First-principles data

PBE+D3(BJ) predicts that a two-dimensional crystal of 2H-tin(IV) sulfide (thickness of 5 layers) has a mean nearest-neighbour (NN) spacing of 2.586 Å, an out-of-plane distance between the outermost atoms of 26.22 Å and an average layer spacing d_avg of 5.813 Å. PET-OMat-S+D3(BJ) (machine-learned potential) gives HfZrS4 (P2/m) an E_f of -1.69 eV per atom. WC predicts that scandium monotelluride (ScTe) (P6₃/mmc) has a DOS near E_F (about ±0.4 eV) of 0.635 states/eV per atom. PET-OMAD-S (machine-learned potential) predicts that a neutral selenium-on-sulfur antisite defect (site 1 of 3) in Sn₄S₅Se₃ (R3m) (supercell size: 24 atoms, reference: pure elements) has an E_f of 0.15 eV. vdW-DF-C09 gives a (1 0 0)-oriented Ti₂GeSi₃ surface (C2) (film thickness 8.5 Å) (remark: doubtful: it includes the strain energy of another functional's geometry) a surface energy of 2.10 J/m^2. PBEsol+SOC predicts that alpha-tungsten has a DOS near E_F (about ±0.4 eV) of 0.463 states/eV per atom. r2SCAN gives a sheet of AlB3N4 an E_vac − E_VBM of 5.81 eV. r2SCAN gives a (1 0 0)-oriented Sr₂LaTaAs₄ surface (C2/m) (film thickness 14.3 Å) an E_vac − E_F of 1.52 eV. SevenNet-0 (machine-learned potential) predicts that Ga₅Al₃N₃SbAs₄ (P3m1) has an average volume per atom of 19.4 Å^3/atom. PBEsol predicts that HfZrSiGe (Pmn2₁) has a length of lattice vector a of 3.825 Å, a cell length b of 6.942 Å, a c of 5.289 Å, a crystal density of 8.759 g/cc, a mean nearest-neighbour (NN) spacing of 2.625 Å and a min. internuclear distance of 2.546 Å. MACE-MPA-0+D3(BJ) (machine-learned potential) gives BaCa₂NSb (P4/mmm) (remark: doubtful: the cell and its end members may not have kept one structure) a ΔE_mix vs. Pm3̄m Ca₃NSb and Pm3̄m Ba₃NSb of 108.4 meV atom⁻¹. r2SCAN predicts that the (112̄0) facet of lead(II) sulfide (PbS) (P6₃mc) (film thickness 4.1 Å) has a mean nearest-neighbour (NN) spacing of 2.677 Å, an extent of the slab's atomic coordinates along the surface normal of 1.944 Å and a min. internuclear distance of 2.677 Å.